When the reaction HfCp2Me2 → HfC6H8* + C5H5* + CH3* (in which further bonds part too; HfCp2Me2 = bis(cyclopentadienyl)dimethylhafnium) on bare Mo(110) surface (1.12 nm² supercell) is calculated with RPBE//r2SCAN+rVV10 (remark: not checked against measurements; other bonds change too), the reaction energy (from the separated reactants to the adsorbed products, with the surface annealed) is -0.68 eV.
We ran r2SCAN+rVV10 on the reaction AlMe2(OiPr) → AlC4H10O* + CH3* (AlMe2(OiPr) = isopropoxodimethylaluminium) at a full inhibitor layer of aniline (bound by aniline → C6H6N* + ½ H2; 2.7 per nm²) on bare W(110) (1.48 nm² cell) (remark: not checked against measurements; the inhibitors move aside, over an unknown barrier) and found that its reaction energy (from the separated reactants to the adsorbed products) is -0.56 eV.